## 6-atom nickel cluster supported on the bare (10-10) surface of wurtzite ZnO, lowest total energy among the structures sampled, no cluster-surface reaction
rev-vdW-DF2 results
remark: the same calculation in r2SCAN+rVV10 missed its lab check; rests on an intact structure that is metastable against reacting with the surface
energy to split into adsorbed clusters of 3 and 3 atoms: 1.14 eV